First-principles data

Mn4Fe in No. 87, at 6 GPa / DFT-PBEsol / cell volume per atom: 10.4 Å³ per atom
MgZn4Se5 in No. 119 / DFT-PBEsol / cell volume per atom: 23.1 Å³ per atom
Mg2Cd3S3Se2 in No. 160, -3% biaxial strain in the (0001) plane / optB88-vdW / cell volume per atom: 25.1 Å³ per atom
Sc5AgS8 in No. 216 / PET-OMAD-S+D3(BJ) (machine-learned potential) / cell volume per atom: 20.7 Å³ per atom